Calculated properties

## Tl2MgCl4 in No. 12
DFT (PBEsol) results
polycrystalline shear wave velocity: 1.417 km/s
Debye temperature (elastic): 158.5 K

## Pd2AsSe in No. 14, Se(i)[0] defect, 32-atom supercell, referenced to the pure elements
DFT (PBEsol) results
defect formation enthalpy ΔHf: 1.86 eV

## Pd4Pt5Rh in No. 123, (101) surface, 10.9 Å thick film
N12 results
workfunction: 4.74 eV

## gamma-MoCuO4 in No. 2
evGW0@r2SCAN results
computed maximum bandgap in the neighbourhood of the Fermi energy: 3.387 eV
computed energy gap between occupied and unoccupied states: 3.387 eV